Within r²SCAN+rVV10, a shorted FeCAP made of (111)-oriented Pca21 HfO$_{2}$ and Ru(0001) electrodes (6 cation planes thick, hcp Ru strained to fit the film, abrupt single-domain model, polarization counted from cubic fluorite, with 1 O added for each outermost cation at its top interface, polarized away from the top interface, at the interface that the polarization points toward) (remark: not checked against measurements) is found to have a distance between the film's outermost cation plane and the first electrode plane of 2.84 Å, an electrode rumpling (first atomic layer) of 0.16 Å, an electrode Bader charge (half nearest the interface) of -0.53 e/nm², an average atoms-in-molecules (AIM) charge q(O) of the film's outermost oxygen of -1.27 e and a greatest out-of-plane protrusion of the film's O atoms past its interfacial cation layer of 0.81 Å. Within r²SCAN+rVV10, a shorted KNbO$_{3}$-based FeCAP (P4mm phase, (001) orientation) with Pt(001) electrodes (16 cation planes thick, ending in NbO2 below and KO above, fcc Pt strained to fit the film, abrupt single-domain model, polarized toward the top interface, reached by spontaneous reversal from the opposite polarity, at the interface that the polarization points away from) (remark: not checked against measurements) is found to have a distance between the film's outermost cation plane and the first electrode plane of 2.22 Å, an electrode rumpling (first atomic layer) of 0.00 Å, an electrode Bader charge (half nearest the interface) of -0.44 e/nm², an average atoms-in-molecules (AIM) charge q(O) of the film's outermost oxygen of -1.14 e and a greatest out-of-plane protrusion of the film's O atoms past its interfacial cation layer of 0.04 Å. a shorted capacitor of polar (Pca21) Hf0.5Zr0.5O2 (001) between O-ended IrO2(100) electrodes (8 cation planes thick, ordered alloy, rutile IrO2 strained to fit the film, abrupt single-domain model, polarization counted from cubic fluorite, with 1/2 O removed and 1/2 F added for each outermost cation at its top interface, polarized toward the top interface, at the interface that the polarization points toward) was studied in r²SCAN+rVV10 (remark: not checked against measurements; an electrode reconstructed; the film became distorted at an interface; the film reconstructed here), where its distance between the film's outermost cation plane and the first electrode plane equals 1.39 Å, its electrode rumpling (first atomic layer) equals 0.47 Å, its electrode Bader charge (half nearest the interface) equals -3.88 e/nm², its average atoms-in-molecules (AIM) charge q(F) of the film's outermost fluorine equals -0.74 e, its average atoms-in-molecules (AIM) charge q(O) of the film's outermost oxygen equals -1.16 e and its greatest out-of-plane protrusion of the film's F atoms past its interfacial cation layer equals 1.22 Å. a Pca2_1 Hf$_{0.5}$Zr$_{0.5}$O$_{2}$(111) ferroelectric capacitor with Pt(111) electrodes under short-circuit boundary conditions (6 cation planes thick, ordered alloy, fcc Pt strained to fit the film, abrupt single-domain model, polarization counted from cubic fluorite, with 1/2 O added and 1/2 H added for each outermost cation at its top interface, polarized away from the top interface, at the interface that the polarization points toward) was studied in r²SCAN+rVV10 (remark: not checked against measurements; an electrode reconstructed), where its distance between the film's outermost cation plane and the first electrode plane equals 2.78 Å, its electrode rumpling (first atomic layer) equals 0.26 Å, its electrode Bader charge (half nearest the interface) equals -1.51 e/nm², its average atoms-in-molecules (AIM) charge q(O) of the film's outermost oxygen equals -1.23 e and its greatest out-of-plane protrusion of the film's O atoms past its interfacial cation layer equals 0.83 Å.